{"formula": "PbI2 on ZrSe3", "xc": "r²SCAN+rVV10 with HSE06 band edges", "remark": "this method failed a lab check: barrier for holes", "valence band offset Ev(ZrSe₃) − Ev(PbI₂) [eV]": 1.004}
{"formula": "CuZn(110) on Sn-ended SrSnO3(010) (orthorhombic perovskite structure)", "xc": "r²SCAN+rVV10", "interfacial separation [angstrom]": 1.73}
{"formula": "ZrSiO₄ (100) [I4₁/amd] grown on MoSe₂ (0001) [P6₃/mmc]", "xc": "r²SCAN+rVV10 with HSE06 band edges", "valence band offset Ev(ZrSiO₄) − Ev(MoSe₂) [eV]": -3.55, "conduction band offset Ec(ZrSiO₄) − Ec(MoSe₂) [eV]": 1.54}
{"formula": "InₓAl₁₋ₓN (x = 0.3125)–AlₓGa₁₋ₓN (x = 0.625) heterointerface, coherently strained to (0001)-oriented GaN", "xc": "HSE06+SOC", "conduction band offset Ec(Al₀.₆₂₅Ga₀.₃₇₅N) − Ec(In₀.₃₁₂₅Al₀.₆₈₇₅N) [eV]": 0.982, "computed bandgap of In₀.₃₁₂₅Al₀.₆₈₇₅N [eV]": 2.908, "computed bandgap of Al₀.₆₂₅Ga₀.₃₇₅N [eV]": 4.310}